Computed values

| Formula | Space group | Case | Method | Result |
|---|---|---|---|---|
| HfTiS2Se2 | - | freestanding sheet, biaxially strained in plane by +6% | PBE | mean nearest-neighbor separation 2.558 Å; thickness between the outermost atoms 2.826 Å; smallest first-neighbour distance of hafnium 2.570 Å; maximum first-shell Hf–neighbour separation r_max 2.721 Å |
| Co2PtSi6 | Immm, orthorhombic | keeping the Co2NiSi6 lattice | PBEsol | mean nearest-neighbor separation 2.267 Å; average distance from the Pt site to its 8 nearest neighbors 2.407 Å |
| AlB2-type MgB2 | - | [1-100] axis strained by +4.5%, remaining dimensions unchanged | PBE | mean nearest-neighbor separation 2.042 Å; smallest first-neighbour distance of magnesium 2.508 Å; maximum first-shell Mg–neighbour separation r_max 2.564 Å |
| InGaAsSb | R3m | on the lattice of InGaPSb | PBE | mean nearest-neighbor separation 2.603 Å; average distance from the As site to its 4 nearest neighbors 2.585 Å |
| MoIn4 | Immm | - | PBEsol | mean nearest-neighbor separation 2.772 Å; lattice parameter a 4.706 Å; b-axis lattice constant 6.124 Å; c-axis lattice parameter 8.078 Å; average distance from the In site to its 7 nearest neighbors 2.921 Å |
| Ba3SnS5 | I4/mcm, tetragonal | (001)-plane biaxial strain: +3%, cell clamped out of plane | PBEsol | mean nearest-neighbor separation 2.759 Å; smallest first-neighbour distance of tin 2.374 Å; maximum first-shell Sn–neighbour separation r_max 2.374 Å |
| CrN | I4/mmm, tetragonal | (100)-plane biaxial strain: +2.4%, cell clamped out of plane | PBEsol | mean nearest-neighbor separation 2.064 Å; smallest first-neighbour distance of nitrogen 2.064 Å; maximum first-shell N–neighbour separation r_max 2.078 Å |
| GaAl2N3 | P-3m1, trigonal | (10-10)-plane biaxial strain: +3.6%, cell clamped out of plane | PBEsol | mean nearest-neighbor separation 2.067 Å; smallest first-neighbour distance of gallium 2.121 Å; maximum first-shell Ga–neighbour separation r_max 2.151 Å |
| YAuSn | F-43m | on the lattice of ScAuSn | PBE | mean nearest-neighbor separation 2.820 Å; average distance from the Y site to its 4 nearest neighbors 2.820 Å |
| Sn2GeSiO8 | Cmm2, orthorhombic | (010)-plane biaxial strain: -3.6%, cell clamped out of plane | PBEsol | mean nearest-neighbor separation 1.829 Å; smallest first-neighbour distance of silicon 1.740 Å; maximum first-shell Si–neighbour separation r_max 1.844 Å |
| chalcopyrite CdSnSb2 | - | (001)-plane biaxial strain: +1.5%, cell clamped out of plane | r2SCAN | mean nearest-neighbor separation 2.861 Å; smallest first-neighbour distance of cadmium 2.860 Å; maximum first-shell Cd–neighbour separation r_max 2.860 Å |
| AuCuIn8 | C222 | -4.5% biaxial strain in the (001) plane, other dimensions held | PBEsol | mean nearest-neighbor separation 2.661 Å; smallest first-neighbour distance of copper 2.635 Å; maximum first-shell Cu–neighbour separation r_max 2.668 Å |
| TiOs2 | P6_3/mmc, hexagonal | keeping the ZrOs2 lattice | r2SCAN | mean nearest-neighbor separation 2.693 Å; average distance from the Ti site to its 16 nearest neighbors 3.089 Å |
| ErNi2Si2 | I4/mmm, tetragonal | (100)-plane biaxial strain: +3%, cell clamped out of plane | PBEsol | mean nearest-neighbor separation 2.450 Å; smallest first-neighbour distance of nickel 2.295 Å; maximum first-shell Ni–neighbour separation r_max 2.326 Å |
| LuSH | P4/nmm, tetragonal | keeping the LaSH lattice | PBE | mean nearest-neighbor separation 2.616 Å; average distance from the Lu site to its 4 nearest neighbors 2.528 Å |
| LiMg2Zn | Fm-3m, cubic | keeping the LiMg2Hg lattice | PBE | mean nearest-neighbor separation 2.942 Å; average distance from the Zn site to its 8 nearest neighbors 2.942 Å |